First-principles data

* polar orthorhombic HfO$_{2}$ (Pca2$_{1}$), carbon substitutional on oxygen neighboring a magnesium substitutional on hafnium ($\mathrm{C_{O}}$–$\mathrm{Mg_{Hf}}$), charge +1, spin 1/2, on the O site with 3 Hf at a mean 2.10 Å, about C1 symmetry, nucleus: Hf with 6 O at 2.10 to 2.26 Å and 1 C at 2.26 Å, 2.26 Å from the atom with the most spin: DD-PBE0 on HSE06 geometries (remark: the electron may be partly the host's own) net spin within the atom's Voronoi cell 0.058 electrons
* baddeleyite (ZrO$_{2}$), sulfur substitutional on oxygen ($\mathrm{S_{O}}$), charge -1, spin 1/2, on the O site with 3 Zr at a mean 2.09 Å, about C1 symmetry, nucleus: Zr with 7 O at 2.03 to 2.32 Å, 4.0 Å from the atom with the most spin: r²SCAN on HSE06 geometries net spin within the atom's Voronoi cell 0.032 electrons
* Si, substitutional gold dopant neighboring a substitutional indium dopant ($\mathrm{Au_{Si}}$–$\mathrm{In_{Si}}$), charge +1, spin 1/2, about Cs symmetry, nucleus: Au with 3 Si at 2.40 to 2.43 Å and 1 In at 2.73 Å, part of the defect, 2.4 Å from the atom with the most spin: DD-PBE0 on HSE06 geometries net spin within the atom's Voronoi cell 0.124 electrons
* hexagonal La2O3 (P-3m1), N on O's site next to interstitial H, charge +1, spin 1/2, on the O site with 6 La at a mean 2.73 Å, about C1 symmetry, nucleus: La with 6 O at 2.32 to 2.76 Å and 1 N at 2.80 Å, 2.8 Å from the atom with the most spin: PBEsol on HSE06 geometries (remark: this charge is never the stable one; another electronic state than HSE06's) net spin within the atom's Voronoi cell 0.014 electrons
* rutile SnO2 (P42/mnm), Cd on Sn's site, charge +1, spin 3/2, about C1 symmetry, nucleus: Sn with 6 O at 2.01 to 2.11 Å, 2.11 Å from the atom with the most spin, mean of 2 alike: PBEsol on HSE06 geometries (remark: another electronic state than HSE06's) net spin within the atom's Voronoi cell -0.004 electrons
* alpha-Al2O3 (R-3c), Mg on Al's site next to N on O's site, charge 0, spin 1, about C1 symmetry, nucleus: O with 3 Al at 1.83 to 1.94 Å and 1 Mg at 2.07 Å, 2.7 Å from the atom with the most spin: r²SCAN on HSE06 geometries net spin within the atom's Voronoi cell 0.061 electrons
* wurtzite GaN (P63mc), Mn on Ga's site next to interstitial Li, charge +1, spin 2, about C1 symmetry, nucleus: Mn with 4 N at 1.91 to 2.13 Å and 1 Li at 2.35 Å, part of the defect and with the most spin: DD-PBE0 on HSE06 geometries net spin within the atom's Voronoi cell 3.742 electrons
* IGZO (InGaZnO4) (P2/m), Tc at the Ga position, Ga and Zn ordered in rows, charge +1, spin 3/2, about Cs symmetry, nucleus: In with 6 O at 2.13 to 2.23 Å, 3.66 Å from the atom with the most spin, mean of 2 alike: PBEsol on HSE06 geometries net spin within the atom's Voronoi cell 0.007 electrons